crystal	space group	system	observed	method	remark	result
rutile vanadium dioxide	No. 136	-	-	LDA	-	near-Fermi-level density of states (DOS, window half-width ≈ 0.2 eV) 0.785 states/eV per atom
GaAl3O6	R3	neutral Al vacancy (site 3 of 3), 40-atom cell	-	PBE+D3(BJ)	-	total spin moment per cell 3 μB; maximum atom-resolved spin moment 0.248 μB
Al1 B1 N1 Sb1	No. 156	-	-	PET-OMat-S (machine-learned potential)	-	atomic volume 14.8 Å³ per atom
Ge3SiO8	P2/m	-	-	MACE-MPA-0 (machine-learned potential)	-	atomic volume 9.3 Å³ per atom
Cl2 Cs1 O6 Rb1	No. 160	-	-	PBE+D3	doubtful: it relaxed to a cell whose proportions differ from the given one's by over 8%	single-crystal elastic constant C33 26.68 GPa; single-crystal elastic constant C44 10.79 GPa; highest phonon frequency at q = 0 for the cell used in the calculation 893.4 cm^-1; alloy formation enthalpy from the R3m parent compounds RbO3Cl and CsO3Cl 5.041 meV atom⁻¹; Poisson's ratio (Voigt–Reuss–Hill average) 0.288; v_L (polycrystal) 3.287 km/s
zinc-blende ZnS	No. 216	neutral Zn vacancy, cell size N_atoms = 32	-	RPBE	doubtful: the moment doesn't fit the electron count, so bands are partly filled on this k-mesh	total spin moment per cell 0.881 μB; maximum atom-resolved spin moment 0.078 μB
W3MoS4Se4	Pmm2	Sb substituting for Se (site 1 of 2), 1 in 8	-	rev-vdW-DF2	doubtful: the moment doesn't fit the electron count, so bands are partly filled on this k-mesh	total spin moment per cell 0.745 μB; maximum atom-resolved spin moment 0.077 μB
As1 Ga1 In2 N2	No. 5	O dopant on a N site (next to 2 Ga and 2 In), 1 of 10 replaced	-	GGA-PBEsol	-	near-Fermi-level density of states (DOS, window half-width ≈ 0.4 eV) 0.115 states/eV per atom
potassium oxide	No. 147	(0001) facet, film thickness 13.6 Å	-	GGA-PBE	-	γ_surf 0.00 J m⁻²
Li8 O1 S3	No. 221	As dopant on an O site, 1 of 4 replaced	-	r²SCAN	doubtful: it includes the strain energy of another functional's geometry	substitutional energy 4.33 eV
Fe2AsI	P4mm	sheet, 4 layers	-	rev-vdW-DF2	doubtful	workfunction 5.32 eV
Ge1 N4 Si2	No. 11	neutral interstitial N, cell size N_atoms = 28	-	HSE06@PBE	-	calculated ε(lowest unoccupied) − ε(highest occupied) 2.817 eV; total spin moment per cell 1 μB; maximum atom-resolved spin moment 0.293 μB
Fe3 Mo1	No. 194	(0001) facet, film thickness 4.0 Å	-	GGA-PBEsol	-	near-Fermi-level density of states (DOS, window half-width ≈ 0.2 eV) 1.506 states/eV per atom; spin polarisation of the electronic states near the Fermi level 25.14 %; maximum atom-resolved spin moment 0.299 μB
Al2 Mn1 Mo3	No. 99	-	-	GGA-PBEsol	without LO-TO splitting	highest optical phonon frequency at Γ 355 cm^-1
galena (lead sulfide)	No. 225	-	a = 5.93 Å (rock salt, 298 K)	GGA-PBE	-	a-axis length 6.004 Å
brucite (MgH2O2)	-	isolated sheet, 3 ML	-	r2SCAN+D4	-	CBM depth below vacuum 0.58 eV
La2GaAlO6	I4/m	(100) surface, 5.4 Å film	-	GGA-PBEsol	-	⟨d_NN⟩ 1.949 Å; film thickness (nucleus to nucleus) 4.709 Å; shortest nearest-neighbor distance 1.806 Å
Ca2 N2 Zn1	No. 139	(110) facet, film thickness 10.0 Å	-	LDA	doubtful: it includes the strain energy of another functional's geometry	γ_surf 0.77 J m⁻²
Si8 Ta1 Ti1 V2	No. 21	-	-	r²SCAN	-	atomic volume 13.4 Å³ per atom
Hf3 O8 Zr1	No. 10	neutral Hf vacancy (site 2 of 2), 24-atom supercell, elemental reference states	-	GGA-PBE	-	ΔE_f 17.01 eV
N2 Nb1 Ti1	No. 141	neutral Nb-on-Ti antisite, cell size N_atoms = 32	-	WC	-	near-Fermi-level density of states (DOS, window half-width ≈ 0.4 eV) 0.465 states/eV per atom
α-copper indium diselenide	-	(110) facet, film thickness 8.3 Å	-	GGA-PBE	-	⟨d_NN⟩ 2.440 Å; film thickness (nucleus to nucleus) 6.699 Å; shortest nearest-neighbor distance 2.338 Å
potassium nitrate	No. 160	Ba dopant on a K site, 1 of 7 replaced	-	r²SCAN	-	a-axis length 5.442 Å; lattice parameter c 8.784 Å; average distance from the dopant site to its 9 nearest neighbors 2.790 Å; relative variation of the volume per atom 0.668 %
ilmenite-type zinc metagermanate	-	Mg dopant on a Zn site, 1 of 8 replaced	-	PET-OMat-S+D3(BJ) (machine-learned potential)	-	substitutional energy -3.04 eV